Computed values

compound	space group	case	functional	remark	theoretical electronic band gap [eV]
CdGa2SnO6	C2/c	(001) surface, 8.3 Å film	HSE	-	2.40
(010) InZnNO surface	Pmc2$_1$	d$_{slab}$ = 5.8 Å	GW (G0W0@r2SCAN)	doubtful: the cells may differ in a second way, such as a distortion that only some of them made, so their differences needn't come from the stated change	2.42